Calculated properties

Within a mean-field microkinetic model on optB88-vdW//rev-vdW-DF2 (worse than guessing on published processes), thermal ALD of Rh on Rh(111) from Rh(Me-amd)(CO)2, then (CH3)3CNH2 (doses: 10 Pa for 2 s then 100 Pa for 10 s, with 5 s purges, Me-amd: N,N'-dimethylacetamidinate) (remark: this model missed its lab check; the model has no sink for the precursor's carbon, so any that stays limits growth; unlimited, CVD-like growth from an endless supply of gas, with solid C favoured) is found to have a net number of Rh atoms deposited per unit area per cycle at 300 °C of 2.5 atoms/nm² and a net number of Rh atoms deposited per unit area per cycle at 400 °C of 37 atoms/nm².
Within a mean-field microkinetic model on optB88-vdW//rev-vdW-DF2 (worse than guessing on published processes), RhSi thermal ALD (Rh(acac)3/purge/SiH₄/purge) on Si-terminated MnP-type RhSi(011) in the b < a < c setting (doses: 10 Pa for 2 s then 100 Pa for 10 s, with 5 s purges, acac: acetylacetonate) (remark: this model missed its lab check; growth from the precursor alone may be false; the model has no sink for the precursor's carbon, so any that stays limits growth; no growth of RhSi, with solid SiC favoured; that may be false, as this functional puts deposition too far uphill) is found to have a net number of Rh atoms deposited per unit area per cycle at 100 °C of 0.00 atoms/nm² and a net number of Si atoms deposited per unit area per cycle at 100 °C of 0.00 atoms/nm².